DFT results

Task: estimate the r²SCAN+rVV10 result for the reaction O-H* + ZrCl4 → O-ZrCl3* + HCl at a full inhibitor layer of (dimethylamino)trimethylsilane (bound by SiMe3(NMe2) + H* → SiC3H9* + C2H7N; 2.8 per nm²), less one molecule per cell, on a-SiO2 with an OH site density of 4.1 sites/nm² (1.45 nm² cell) (remark: one patch of a glass that a learned potential made; the slab has a lower form).
Answer: Bader net atomic charge of the reacting O at the saddle point -1.47 e, Bader net atomic charge of the reacting H at the saddle point 0.49 e, Bader net atomic charge of the reacting Zr at the saddle point 2.46 e and Bader net atomic charge of the reacting Cl at the saddle point -0.54 e

Q: What does r²SCAN+rVV10 give for the reaction O-[C3H9Si]* + MoOF4 → O-MoOF3* + [C3H9Si]F at a full inhibitor layer of (dimethylamino)trimethylsilane (bound by SiMe3(NMe2) + H* → SiC3H9* + C2H7N; 2.7 per nm²) on a-Al2O3 with an OH site density of 7.2 sites/nm² (1.11 nm² cell) (remark: an unconfirmed saddle; one patch of a glass that a learned potential made; the slab has a lower form)?
A: The Bader net atomic charge of the reacting O at the saddle point is -1.41 e, the Bader net atomic charge of the reacting Si at the saddle point is 3.02 e, the Bader net atomic charge of the reacting Mo at the saddle point is 2.93 e and the Bader net atomic charge of the reacting F at the saddle point is -0.77 e.

Task: estimate the r²SCAN+rVV10 result for the reaction O-H* + HfCp2Me2 → O-Hf(C5H5)2Me* + CH4 (HfCp2Me2 = bis(cyclopentadienyl)dimethylhafnium) at a full inhibitor layer of trimethoxy(propyl)silane (bound by Si(nPr)(OMe)3 + H* → SiC5H13O2* + CH4O; 2.5 per nm²), less one molecule per cell, on a-HfO2 with an OH site density of 6.7 sites/nm² (1.19 nm² cell) (remark: one patch of a glass that a learned potential made).
Answer: Bader net atomic charge of the reacting O at the saddle point -1.30 e, Bader net atomic charge of the reacting H at the saddle point 0.51 e, Bader net atomic charge of the reacting Hf at the saddle point 2.25 e and Bader net atomic charge of the reacting C at the saddle point -0.43 e